Simulation summary

AgBr6CrNa2 [R3, #146] by r2SCAN+U+rVV10 -> computed smallest valence-to-conduction band separation at the same k-point 1.62 eV
F6NiTc [R-3, #148] by r2SCAN+U -> computed smallest valence-to-conduction band separation at the same k-point 3.31 eV
CoMoO8Pa2 [I-4, #82] by HSE06 -> computed smallest valence-to-conduction band separation at the same k-point 3.00 eV
Li4RhTiO6 [C2] by r²SCAN -> computed smallest valence-to-conduction band separation at the same k-point 0.26 eV
C9H12ClCuN5O6 [P-1, #2] by HSE06 -> computed smallest valence-to-conduction band separation at the same k-point 3.69 eV
PKU-5 (Al4B6O15) by GW (G0W0 from r2SCAN) -> computed smallest valence-to-conduction band separation at the same k-point 9.58 eV, Z(VBM) 0.82, renormalisation factor Z at the conduction-band minimum 0.88
CoO6Sc2Ti [R3, #146] by r2SCAN+U -> computed smallest valence-to-conduction band separation at the same k-point 3.14 eV
C11H11ClN2O3 [P-1, #2] by HSE06 -> computed smallest valence-to-conduction band separation at the same k-point 3.84 eV, computed band gap in the presence of spin-orbit coupling 3.80 eV
C15H15N5O4 [P-1, #2] by HSE06 -> computed smallest valence-to-conduction band separation at the same k-point 2.12 eV, computed band gap in the presence of spin-orbit coupling 2.08 eV
C4H11NO4 [P21, #4] by r2SCAN+rVV10 -> computed smallest valence-to-conduction band separation at the same k-point 5.45 eV
Cs3Er2Se6Tb [C2/m, #12] by HSE06 (remark: 4f levels left out) -> computed smallest valence-to-conduction band separation at the same k-point 3.05 eV
C7H6CuN4 [Cmcm, #63] by HSE06 -> computed smallest valence-to-conduction band separation at the same k-point 3.78 eV
BaCaCoO4 [P21/m, #11] by HSE06 -> computed smallest valence-to-conduction band separation at the same k-point 3.28 eV
Pu3PN3 [R-3] by HSE06 -> computed smallest valence-to-conduction band separation at the same k-point 0.78 eV
Cl4F2IrRb2 [C2/m, #12] by HSE06 -> computed smallest valence-to-conduction band separation at the same k-point 1.79 eV
KLiSe3U [Cmcm, #63] by HSE06 -> computed smallest valence-to-conduction band separation at the same k-point 2.38 eV
NaRaPS4 [P21/m] by HSE06 -> computed smallest valence-to-conduction band separation at the same k-point 3.51 eV, computed band gap in the presence of spin-orbit coupling 3.46 eV, computed direct band gap with SOC 3.50 eV
RaSr2MgSi2O8 [P-3m1] by HSE06 -> computed smallest valence-to-conduction band separation at the same k-point 6.65 eV, computed band gap in the presence of spin-orbit coupling 6.39 eV, computed direct band gap with SOC 6.64 eV
AgF6K3 [P21/c, #14] by HSE06 -> computed smallest valence-to-conduction band separation at the same k-point 4.00 eV
GeNi3S2Se2 [C2, #5] by HSE06 -> computed smallest valence-to-conduction band separation at the same k-point 0.90 eV
Cl6MnTi [P-31m, #162] by HSE06 -> computed smallest valence-to-conduction band separation at the same k-point 2.58 eV
F6GeMn [P21/c, #14] by HSE06 -> computed smallest valence-to-conduction band separation at the same k-point 5.17 eV
B2CaH14N2 [Pbcn, #60] by r2SCAN+rVV10 -> computed smallest valence-to-conduction band separation at the same k-point 6.15 eV
CeO6Th2 [P-3m1, #164] by HSE06 -> computed smallest valence-to-conduction band separation at the same k-point 3.61 eV, computed band gap in the presence of spin-orbit coupling 3.40 eV, computed direct band gap with SOC 3.46 eV